- diamond (C), O-vacancy complex, charge -1, spin 3/2, about Cs symmetry, nucleus: C with 4 C at 1.53 to 1.55 Å, 2.35 Å from the atom with the most spin: DD-PBE0 on HSE06 geometries (remark: the ground state is unsure) isotropic HFCC for ¹³C 12.1 MHz, axial component b of the carbon-13 hyperfine tensor (A∥ = a + 2b) 1.22 MHz, net unpaired spin inside the atomic Voronoi polyhedron 0.032 electrons
- 4H-SiC (P63mc), Cl on C's site next to a vacancy of Si, 4H polytype, charge +2, spin 3/2, on the hexagonal site of Si and the quasi-cubic site of C, about Cs symmetry, nucleus: C with 4 Si at 1.88 to 1.89 Å, 2.9 Å from the atom with the most spin, mean of 3 alike: DD-PBE0 on HSE06 geometries (remark: a state with opposed spins is lower; the ground state is unsure) isotropic HFCC for ¹³C 5.60 MHz, axial component b of the carbon-13 hyperfine tensor (A∥ = a + 2b) 1.62 MHz, net unpaired spin inside the atomic Voronoi polyhedron 0.044 electrons